First-principles data

Task: estimate the ωB97M-V/SMD//B3LYP-D4 result for the second transition state in the aqueous cleavage of the In-P bond of In(OH)2(H2O)-PH2 (a cluster model of InP) by OH⁻ (no further explicit waters, etchant at 1 mol/L, hydrolysis; at this point: H transfer).
Answer: In-P Wiberg bond order (bond to the leaving group) 0.05, intrinsic atomic orbital charge on the central In 1.61 e and intrinsic atomic orbital charge on the leaving P -0.52 e